Simulation summary

compound, system, method, Bader net atomic charge (NAC) of La [e], overall QTAIM (Bader) charge of the ligands [e], outward relaxation of the La atom [Å], shortest La–surface bond length [Å], number of remaining La–surface bonds
(0001) surface of LaF3, "top La atom (originally bonded to 9 F) carrying 2 CH3COO (the surface has 2 F fewer), 1.33 nm² supercell", r²SCAN+rVV10, 2.38, -1.52, 0.06, 2.41, 8